Simulation summary

Crystal & Space group & Case & Functional & Result \\
\hline
beta-Ga2O3 & C2/m & Ti on Ga's site next to Zn on Ga's site, charge +1, spin 1/2, on the Ga site with 4 O at a mean 1.84 Å and the Ga site with 6 O at a mean 2.00 Å, about C1 symmetry & DD-PBE0 on HSE06 geometries & total spin population on the Ga atoms -0.02 electrons; total spin population on the O atoms 1.02 electrons; total spin population on the Ti atoms 0.00 electrons; total spin population on the Zn atoms 0.00 electrons \\
zinc-blende GaP & - & substitutional Hf on the Ga site, q = 0, S = 1/2, point group approx. D2 & HSE06 hybrid DFT & total spin population on the Ga atoms 0.19 electrons; total spin population on the Hf atoms 0.58 electrons; total spin population on the P atoms 0.24 electrons \\